[PET-OMat-S (machine-learned potential)] CoAl3 in P4/mmm, no. 123, +2.4% biaxial strain in the (001) plane, other dimensions held: energy difference ΔE with respect to the unstrained lattice = 15.08 meV per atom, mean in-plane stress σ_∥ (positive = tensile) = 6.450 GPa
[LDA] PZT 50/50 in Imm2, no. 44 (remark: doubtful: it includes the strain energy of another functional's geometry): formation enthalpy = -2.7 eV per atom
[r2SCAN] PbSi3Ge4 in Pm, no. 6 (remark: doubtful: it includes the strain energy of another functional's geometry): formation enthalpy = 0.2 eV per atom
[PBE] RuAl in P-6m2, on the lattice of AgAl: mean distance to the closest neighbouring atom = 2.804 Å, ⟨d⟩ from the Ru site to its 12 NNs = 2.885 Å